hexafluoroacetylacetone (enol) adsorbed on bare CoSi2(111), ending in a Si-Co-Si trilayer, coverage 0.91 per nm², intact; vdW-DF2; shortest O_ads–Si_surf bond distance: 1.75 Å
a-InGaZnO4 cooled at a rate of 270 × 10¹² K/s, Ga atom (bonded to 4 O; 3.78 Å from the defect) at an O vacancy holding two H (charge 0; as two H on metals; the missing O was bonded to 3 Zn; nearest metals Zn at 1.6 Å, Zn at 2.1 Å, Zn at 2.3 Å, Zn at 3.1 Å and In at 3.7 Å); LAK on r2SCAN geometries (remark: such values missed their lab check; a learned potential made the glass); ⁷¹Ga QCC (C_Q): 26.6 MHz
AlN(0001) with its top Al layer fully capped by NH2 and NH3 in a 3:1 ratio, surface Al atom (bonded to 4 N; 1.8 Å below the surface's top heavy atom; one of 12 alike); r2SCAN ΔSCF on r2SCAN+rVV10 geometries (remark: its lab check passed, but had no case like this; the slab has an unscreened polarization field; its calibration, in a metal, may not carry over); Al 2p3/2 BE (vs. E_vac, one-point calibration to experiment): 77.08 eV
CH3CHCH2* formation via H* + Ir(CH2CHCH2)* → CH3CHCH2* + Ir* on silicon-terminated IrSi(011) (axis convention b < a < c); rev-vdW-DF2 (remark: this method missed its lab check; the saddle is only one stage's, and another may be higher; the barrier may be far too high, as the path may not begin at the reactant's lowest pose; DFT didn't follow the whole path); transition-state energy relative to the separately adsorbed reactants: 1.77 eV